First-principles data

At the PBEsol level, the band of the symmetric Si-C stretch of CH3 bonded to Si (mixed with the motion of the slab's own bonds; one mode per cell) at the reacting site before the step O-H* + O-SiMe2(NMe2)* → (O)2SiMe2* + HNMe2 (earlier: SiMe2(NMe2)2 binds at O-H and loses NMe2 as HNMe2) on a-SiO2 terminated by OH at an areal density of 4.1 nm⁻² (slab model with a cell area of 1.5 nm²) (remark: not checked against measurements; one small patch, and a learned potential made the glass; less sure, as it couples to atoms that were held) shows an infrared intensity (per cell, field normal to the surface) of 4.0 km/mol.

At the rev-vdW-DF2 level, the band of the symmetric N-H stretch of NH2 bonded to Si (one mode per cell) at the reacting site after the step NH3(g) → NH2* + H* (at the two atoms of one dimer (bare Si and bare Si)) on clean Si(001)-2×1 (2.4 nm² cell) (remark: not checked against measurements; the product may have lower forms) shows an infrared intensity (per cell, field normal to the surface) of 4.5 km/mol.